amorphous Ca-doped SiO2 (8 cation % Ca)
functional: r2SCAN+rVV10
remark: a learned potential made the glass
harmonic heat capacity (500 K): 0.959 J/(g K)
harmonic heat capacity (600 K): 1.02 J/(g K)

amorphous gallium-tellurium-selenium-sulfur (22 at.% Ga, 21 at.% Te, 27 at.% Se and 30 at.% S)
functional: r2SCAN+rVV10
remark: a learned potential made the glass
harmonic heat capacity (100 K): 0.220 J/(g K)
harmonic heat capacity (150 K): 0.268 J/(g K)
harmonic heat capacity (200 K): 0.294 J/(g K)
harmonic heat capacity (250 K): 0.309 J/(g K)
harmonic heat capacity (300 K): 0.318 J/(g K)
harmonic heat capacity (400 K): 0.327 J/(g K)

amorphous Si78B13Al9 oxynitride with 71% N
functional: r2SCAN+rVV10
remark: a learned potential made the glass
harmonic heat capacity (100 K): 0.186 J/(g K)
harmonic heat capacity (150 K): 0.341 J/(g K)
harmonic heat capacity (200 K): 0.484 J/(g K)
harmonic heat capacity (250 K): 0.610 J/(g K)
harmonic heat capacity (300 K): 0.717 J/(g K)
harmonic heat capacity (400 K): 0.880 J/(g K)

amorphous In77Zn13Ge10 oxide
functional: r2SCAN+rVV10
remark: a learned potential made the glass
harmonic heat capacity (500 K): 0.440 J/(g K)
harmonic heat capacity (600 K): 0.452 J/(g K)

amorphous titanium-tungsten-boron (64 at.% Ti, 6 at.% W and 30 at.% B)
functional: r2SCAN meta-GGA
remark: a learned potential made the glass
harmonic heat capacity (100 K): 0.214 J/(g K)
harmonic heat capacity (150 K): 0.316 J/(g K)
harmonic heat capacity (200 K): 0.383 J/(g K)
harmonic heat capacity (250 K): 0.427 J/(g K)
harmonic heat capacity (300 K): 0.458 J/(g K)
harmonic heat capacity (400 K): 0.494 J/(g K)

amorphous germanium-silicon-tellurium-selenium (29 at.% Ge, 21 at.% Si, 42 at.% Te and 8 at.% Se)
functional: r2SCAN+rVV10
remark: a learned potential made the glass
harmonic heat capacity (100 K): 0.192 J/(g K)
harmonic heat capacity (150 K): 0.228 J/(g K)
harmonic heat capacity (200 K): 0.248 J/(g K)
harmonic heat capacity (250 K): 0.260 J/(g K)
harmonic heat capacity (300 K): 0.267 J/(g K)
harmonic heat capacity (400 K): 0.275 J/(g K)

amorphous Sn-Mg-O (cation ratio Sn:Mg = 71:29)
functional: r2SCAN+rVV10
remark: a learned potential made the glass
harmonic heat capacity (100 K): 0.167 J/(g K)
harmonic heat capacity (150 K): 0.259 J/(g K)
harmonic heat capacity (200 K): 0.332 J/(g K)
harmonic heat capacity (250 K): 0.387 J/(g K)
harmonic heat capacity (300 K): 0.427 J/(g K)
harmonic heat capacity (400 K): 0.478 J/(g K)

amorphous Al-Sn-Zn-O (cation ratio Al:Sn:Zn = 39:32:29)
functional: r2SCAN+rVV10
remark: a learned potential made the glass
harmonic heat capacity (100 K): 0.192 J/(g K)
harmonic heat capacity (150 K): 0.294 J/(g K)
harmonic heat capacity (200 K): 0.379 J/(g K)
harmonic heat capacity (250 K): 0.445 J/(g K)
harmonic heat capacity (300 K): 0.494 J/(g K)
harmonic heat capacity (400 K): 0.560 J/(g K)